Formula & Case & Functional & Remark & Bond dissociation energy at 0 K [eV] \\
\hline
gas-phase dissociation HfCl(OMe)3 → HfCl(OMe)2 + OCH3 & - & PBE0-D3(BJ)//ωB97X-D3(BJ) & not checked against measurements & 4.96 \\
O atom loss from gaseous TiOCl₂ to form TiCl₂ & - & ωB97M-V//ωB97X-D3(BJ) & not checked against measurements; unsure, as CCSD(T) disagrees & 6.27 \\
dissociation of gaseous CdS into Cd and S atoms & - & r²SCAN-D4//ωB97X-D3(BJ) & not checked against measurements & 1.17 \\
Br atom loss from gaseous SiCl₃Br to form SiCl₃ & - & ωB97M-V//ωB97X-D3(BJ) & not checked against measurements & 3.91 \\
gas-phase dissociation CuCp(NCMe) → CuCp + MeCN & NCMe: acetonitrile & ωB97M-V//ωB97X-D3(BJ) & not checked against measurements & 1.39 \\
H atom loss from gaseous SiH₂(OH₂) to form SiH(OH₂) & - & PBE0-D3(BJ)//ωB97X-D3(BJ) & not checked against measurements & 3.13 \\
gas-phase dissociation GeH(OMe)3 → GeH(OMe)2 + OCH3 & - & ωB97M-V//ωB97X-D3(BJ) & not checked against measurements & 3.82 \\
gas-phase dissociation MoO(NMe2)2 → MoO(NMe2) + NMe2 & - & PBE0-D3(BJ)//ωB97X-D3(BJ) & not checked against measurements & 3.06 \\
gas-phase dissociation Hdmap → CH2NMe2 + CH3CHOH & parent molecule: 1-dimethylamino-2-propanol & r²SCAN-D4//ωB97X-D3(BJ) & not checked against measurements & 3.00 \\
gas-phase dissociation Ni(EtCp)(OH) → Ni(EtCp) + OH & - & r²SCAN-D4//ωB97X-D3(BJ) & not checked against measurements & 4.41 \\
O atom loss from gaseous WO₂Cl₂ to form WOCl₂ & - & r²SCAN-D4//ωB97X-D3(BJ) & not checked against measurements; a ground state's spin is unsure & 7.33 \\
Cl atom loss from gaseous B(SiCl₃)Cl₂ to form B(SiCl₃)Cl & - & r²SCAN-D4//ωB97X-D3(BJ) & not checked against measurements & 4.96 \\
I atom loss from gaseous GeHI to form GeH & - & B2GP-PLYP-D3(BJ)//ωB97X-D3(BJ) & not checked against measurements & 2.83 \\
the gas-phase dissociation SiMeF3 → SiF3 + CH3 & - & PBE0-D3(BJ)//ωB97X-D3(BJ) & not checked against measurements & 4.22 \\
the gas-phase dissociation CoCl(NH2) → CoCl + NH2 & - & CCSD(T)//ωB97X-D3(BJ) & not checked against measurements; spin-contaminated & 3.61 \\
the gas-phase dissociation TiCl2(NMe2)2 → TiCl(NMe2)2 + Cl & - & PBE0-D3(BJ)//ωB97X-D3(BJ) & not checked against measurements & 4.47 \\
Cl atom loss from gaseous CFClI₂ to form CFI₂ & - & CCSD(T)//ωB97X-D3(BJ) & not checked against measurements & 3.09 \\
the gas-phase dissociation MoHF4 → MoHF3 + F & - & B2GP-PLYP-D3(BJ)//ωB97X-D3(BJ) & not checked against measurements & 3.83 \\
the gas-phase dissociation Mo(O2CH) → Mo + O2CH & - & PBE0-D3(BJ)//ωB97X-D3(BJ) & not checked against measurements & 3.51 \\
gas-phase dissociation SiH3Et → SiH2Et + H & - & r²SCAN-D4//ωB97X-D3(BJ) & not checked against measurements & 3.74 \\
gas-phase dissociation AlF3(PMe3) → AlF3 + PMe3 & - & B2GP-PLYP-D3(BJ)//ωB97X-D3(BJ) & not checked against measurements & 1.56 \\
Ru(CO)₄ + PF₃ dissociation channel of the isolated Ru(CO)₄(PF₃) molecule & - & ωB97M-V//ωB97X-D3(BJ) & not checked against measurements & 1.47 \\
the gas-phase dissociation Mo(PF3) → Mo + PF3 & - & r²SCAN-D4//ωB97X-D3(BJ) & not checked against measurements; a ground state's spin is unsure & 0.18 \\
MoCl(CO) + CO dissociation channel of the isolated MoCl(CO)₂ molecule & - & CCSD(T)//ωB97X-D3(BJ) & not checked against measurements; a ground state's spin is unsure & 1.22 \\
gas-phase dissociation TiF2(NMe2)2 → TiF(NMe2)2 + F & - & PBE0-D3(BJ)//ωB97X-D3(BJ) & not checked against measurements & 5.95 \\
the gas-phase dissociation dmp → (CH3)2NCH2CH2 + CH2 & parent molecule: 3-dimethylaminopropyl radical & r²SCAN-D4//ωB97X-D3(BJ) & not checked against measurements & 3.95 \\
the gas-phase dissociation SiCl(NCO) → Si(NCO) + Cl & - & CCSD(T)//ωB97X-D3(BJ) & not checked against measurements & 4.42 \\
H₂NS + NH₂ dissociation channel of the isolated S(NH₂)₂ molecule & - & ωB97M-V//ωB97X-D3(BJ) & not checked against measurements & 2.55 \\
the gas-phase dissociation InMe(SMe) → InMe + SMe & - & B2GP-PLYP-D3(BJ)//ωB97X-D3(BJ) & not checked against measurements & 1.55 \\
the gas-phase dissociation SiFI → SiF + I & - & CCSD(T)//ωB97X-D3(BJ) & not checked against measurements & 3.02 \\
Cl atom loss from gaseous TaF₂Cl₂ to form TaF₂Cl & - & PBE0-D3(BJ)//ωB97X-D3(BJ) & not checked against measurements & 4.32 \\
the gas-phase dissociation CH2FCHF → CH2FCH + F & parent molecule: 1,2-difluoroethyl radical & ωB97M-V//ωB97X-D3(BJ) & not checked against measurements; a ground state's spin is unsure & 5.26 \\